First-principles data

According to r2SCAN+rVV10, potassium tetrathiomolybdate (space group Pnma) has a bulk modulus of 20 GPa.
At the r2SCAN+rVV10 level, BiSn2Te4 (space group Fdd2) shows a nearest neighbours (Sn–Te) of 2.99 Å and a nearest neighbours (Bi–Te) of 3.02 Å.